## caesium chloride (CsCl) in F-43m
PBE results
crystallographic density D<sub>x</sub>: 2.34 g/cm3
energy above the lowest-energy combination of other phases: 84 meV per atom
cohesive energy (E<sub>coh</sub>): 3.00 eV atom⁻¹
experiment: CsCl (CsCl structure, Pm-3m): density = 3.988 g/cm³ (298 K, X-ray density, X-ray diffraction); CsCl (Pm-3m): cohesive energy = 648 kJ/mol, or 3.36 eV per atom (heats of formation)

## BeP2O6 in P21/c
r2SCAN results
crystallographic density D<sub>x</sub>: 2.65 g/cm3
energy above the lowest-energy combination of other phases: -100 meV per atom
cohesive energy (E<sub>coh</sub>): 5.57 eV atom⁻¹

## Li2RuTe2 in P-3m1
r2SCAN+rVV10 results
crystallographic density D<sub>x</sub>: 6.15 g/cm3
cohesive energy (E<sub>coh</sub>): 3.48 eV atom⁻¹

## Pr<sub>2</sub>MgReO<sub>6</sub> in P2<sub>1</sub>/c
r2SCAN results
crystallographic density D<sub>x</sub>: 7.83 g/cm3